Within r2SCAN, Mg2Si5N8 (space group Cc) is found to have a theoretical bandgap energy of 3.85 eV. Within r2SCAN, Ta6W5Ir (space group Immm) is found to have a formation enthalpy of -0.24 eV per atom. Within r2SCAN, Fe3Ni (0001) (space group #194) is found to have a work function φ of 5.02 eV. Within r2SCAN, YMoN2 (space group C2/m) is found to have a total magnetic moment per atom of 0.00 Bohr magnetons per atom.